## tetragonal TiCoGe2 (space group P4/nmm), neutral vacant Ge site (VGe) (4-fold site), 32-atom cell, from the pure elements
r²SCAN+SOC results
remark: doubtful: it includes the strain energy of another functional's geometry
formation energy: 2.60 eV

## hexagonal HfZr2N3 (space group P-6m2), neutral vacant Hf site (VHf), 48-atom cell, from the pure elements
r²SCAN results
remark: doubtful
formation energy: 4.05 eV

## monoclinic PdTa2Te6 (space group C2/m), neutral vacant Ta site (VTa), 27-atom cell, from the pure elements
SCAN+rVV10 results
remark: doubtful: it includes the strain energy of another functional's geometry
formation energy: 2.93 eV

## orthorhombic InGa2Al5N8 (space group C222), neutral H interstitial (H_i), 32-atom cell, from the pure elements
PBEsol+D3(BJ) results
remark: doubtful: it includes the strain energy of another functional's geometry
formation energy: 2.31 eV

## monoclinic KMgCuS2 (space group P2/c), neutral vacant Mg site (VMg), 40-atom cell, from the pure elements
GGA-PBEsol results
formation energy: 4.71 eV

## trigonal Sn4PtSe10 (space group P-3m1), neutral Se self-interstitial (Se_i), 45-atom cell, from the pure elements
r²SCAN+rVV10 results
remark: doubtful: the cells may differ in a second way, such as a distortion that only some of them made, so their differences needn't come from the stated change
formation energy: 1.35 eV

## monoclinic InAl5As5Sb (space group Cm), neutral Sb on the As site (SbAs) (site 5 of 5), 36-atom cell, from the pure elements
r²SCAN results
formation energy: 0.78 eV

## monoclinic MgZnSe2 (space group Cm), neutral O interstitial (O_i), 24-atom cell, from the pure elements
MACE-MPA-0+D3(BJ) (machine-learned potential) results
formation energy: -1.29 eV

## hexagonal ScNi6P4 (space group P-6m2), neutral vacant Ni site (VNi) (4-fold site), 33-atom cell, from the pure elements
HSE results
remark: doubtful: it includes the strain energy of another functional's geometry
formation energy: 1.28 eV

## Hf3ZrTi2N6 (space group P4/mmm), neutral N vacancy (next to 2 Hf and 4 Ti), 48-atom cell, from the pure elements
PET-OMat-S (machine-learned potential) results
formation energy: 2.86 eV

## orthorhombic CaAg2 (space group Imma), neutral Ag on the Ca site (AgCa), 24-atom cell, Ag-rich
GGA-PBEsol results
formation energy: 0.94 eV

## monoclinic In2GaAl5N8 (space group Cm), neutral vacant N site (VN) (site 8 of 8), 32-atom cell, from the pure elements
HSE results
remark: doubtful: it includes the strain energy of another functional's geometry
formation energy: 4.85 eV